Simulation summary

compound	symmetry	case	theory	remark	result
phosphosilicate glass (PSG) with P:Si = 1:8 (Si₃₂P₄O₇₄ model)	-	reaction Si-O + H2S → Si-SH + H-O of one molecule with one Si-O bond, once the molecule has reacted with one 1.62 Å bond between the attacked Si (bonded to 4 O) and the leaving O (bonded to 2 Si, bond angle 132°), selected for its low transition state	r²SCAN+rVV10	the glass is a bond-switching model	Si(attacked)–O(leaving) distance 2.60 Å; Si(attacked)–S(molecule) distance 2.12 Å; separation of the migrating hydrogen from the molecule-derived sulfur 2.48 Å; r(leaving O···transferred H) 0.97 Å
Pd₂Al₃	P3̄m1	D5_13, tensile loading in the [21̄1̄0] direction under uniaxial stress	DFT-r2SCAN	not checked against measurements; approximate; only a few wavevectors were tested	critical true stress σc (phonon instability occurs first) 18.8 GPa; relative elongation ΔL/L0 at the first loss of stability 13.7 %